crystal & symmetry & system & method & remark & result \\
\hline
Ga2S3 & Imm2 & N on S's site, site 4d at 0 0.33 0.24, in the growth that favours it most & r2SCAN with HSE06 band edges & further charges may be stable & formation energy with Fermi level in mid gap 1.35 eV \\
Cd4Te3S & Pmn21 & Te on Cd's site, site 2a at 0 0.83 0.46 & r2SCAN+rVV10 with HSE06 band edges & - & zero phonon line (electron capture at charge +1) 1.04 eV; relaxation energy (electron capture at charge +1) 0.38 eV; mean phonon energy (electron capture at charge +1) 15 meV; lower bound on the Huang Rhys factor (electron capture at charge +1) 26.2; classical barrier to nonradiative capture (electron capture at charge +1) 0.28 eV; emission peak if radiative (electron capture at charge +1) 0.66 eV \\
La2AgF8(110) surface & C2/m & F termination above Ag and, on the other side, F termination above LaF & DFT (r2SCAN) & - & mean surface energy 0.52 J/m²; empty surface states below conduction bottom 0.70 eV; mean tensile surface stress averaged over directions 0.2 N/m \\
CsTeSe3 & P21/c & H interstitial, at the defect's most favorable μ limit & r2SCAN+rVV10 with HSE06 band edges & further charges may be stable & formation energy with Fermi level in mid gap 1.07 eV \\
tetragonal lead titanate & P4mm & F-for-O substitution, Wyck. 1b, frac. coords. 0.5 0.5 0.84 & hybrid DFT (HSE06) & further charges may be stable & transition level above valence band (+1/0) 2.35 eV; transition level below conduction band (+1/0) 0.77 eV \\
Zn4SeS3 & P-43m & F on Se's site, in the growth that favours it most & r2SCAN with HSE06 band edges & - & formation energy with Fermi level at valence band top (charge +1) -0.51 eV; formation energy with Fermi level at valence band top (charge -1) 4.17 eV \\
Cu6Zn3Sn3Se4S8 & Cm & (010) surface, ending in Cu2S2 (out of Cu6S6) over Zn3Sn3Se4S2, from the bulk band edges & hybrid DFT (HSE06) & - & electron affinity 4.72 eV \\
CdZnSe2(001) surface & P-4m2 & a half layer of Zn termination above Se, from the bulk band edges & r2SCAN+rVV10 & - & ionization energy 5.69 eV \\
Li2AmBr6 & P-31m & - & r2SCAN+rVV10 & - & layer electron affinity 6.83 eV; layer thickness between outermost nuclei 3.05 Å; layer spacing in the crystal 6.18 Å; shortest contact between layers 3.84 Å \\
cubic dysprosium oxide & - & O-site vacancy & hybrid DFT (HSE06) & - & zero phonon line (hole capture at charge +1) 3.07 eV; relaxation energy (hole capture at charge +1) 0.99 eV; mean phonon energy (hole capture at charge +1) 47 meV; lower bound on the Huang Rhys factor (hole capture at charge +1) 20.9; classical barrier to nonradiative capture (hole capture at charge +1) 1.10 eV; emission peak if radiative (hole capture at charge +1) 2.09 eV \\
Ce2Ni5B4(001) surface & C2/m & a half layer of Ni termination above Ce & DFT (r2SCAN) & - & surface energy 1.45 J/m2 \\
monoclinic hafnium oxide & - & Fe diffusing interstitially, charge state +3, unpaired electrons: 3 & RPA+ on r2SCAN's orbitals & If the spin changes on the way, to 5 unpaired electrons, the barrier in r2SCAN could be as low as 3.09 eV; If the spin changes on the way, to 5 unpaired electrons, the barrier in HSE06 could be as low as 2.86 eV; this method missed its lab check & migration barrier (in all three dimensions) 3.43 eV \\
Co5Ni2 & C2/m & (112) surface, ending in Co5Ni2 over Co5Ni2 & DFT (r2SCAN) & - & work function 4.98 eV \\
orthorhombic silicon disulfide(010) surface & - & S termination above Si & r2SCAN+rVV10 & - & surface energy 0.11 J/m2 \\
BiRuSbO6(10-10) surface & P-31c & Sb (out of RuSb) termination above a half layer of O, a half layer of O, Ru (out of RuSb) and Bi2O4, from the bulk band edges & hybrid DFT (HSE06) & - & ionization energy 6.30 eV \\
Ta2Ni0.25Si0.75 & I4/mcm & random alloy & DFT (r2SCAN) & - & volume 15.9 Å³/atom \\
yttrium fluorosulfide & P63/mmc & F-site vacancy, 2d (1/3, 2/3, z) with z = 0.75 & DD-RSH-CAM & The perfect crystal gains by a distortion that a defect or a carrier set off in another calculation, so it is probably unstable at 0 K, and these numbers are for the undistorted form & transition level above valence band (+1/0) 4.37 eV; transition level below conduction band (+1/0) 0.05 eV \\
wurtzite AlN & P63mc & B on Al's site next to Y on Al's site & PBE0 & - & binding energy (positive if they attract) (B_Al(+1) + Y_Al(0) → B_Al–Y_Al(+1)) 0.76 eV; binding energy (positive if they attract) (B_Al(0) + Y_Al(0) → B_Al–Y_Al(0)) 0.42 eV \\
Sb2Te2S & R-3m & interstitial Te, in the growth that favours it most & r2SCAN+rVV10 with HSE06 band edges & further charges may be stable & formation energy with Fermi level at valence band top (charge 0) 2.10 eV; formation energy with Fermi level at valence band top (charge -2) 3.80 eV \\
1T-hafnium diselenide & P-3m1 & Hf-site vacancy & r2SCAN+rVV10 with HSE06 band edges & - & unpaired electrons (charge +2) 0.00; unpaired electrons (charge 0) 0.00; unpaired electrons (charge -2) 0.00; unpaired electrons (charge -3) 1; unpaired electrons (charge -4) 0.00 \\
ZnInAlTe4 & I-4 & random alloy & r2SCAN+rVV10 & - & mixing energy 2.5 meV/atom; interaction parameter 0.034 eV per shared site; density 5.34 g/cm³; volume above Vegard's law 0.0 % \\
BaCuTeF & P4/nmm & neutral F-site vacancy, F-rich conditions & DFT (r2SCAN) & - & formation energy 6.49 eV \\
TbSF & P4/nmm & N on S's site & r2SCAN with HSE06 band edges & - & unpaired electrons (charge +2) 1; unpaired electrons (charge +1) 0.00; unpaired electrons (charge -1) 0.00 \\
InSbS3 & Pnma & S-on-Sb antisite defect & r2SCAN+rVV10 with HSE06 band edges & - & transition level above valence band (+1/0) 0.91 eV; transition level below conduction band (+1/0) 1.22 eV; transition level above valence band (0/-1) 0.93 eV; transition level below conduction band (0/-1) 1.20 eV \\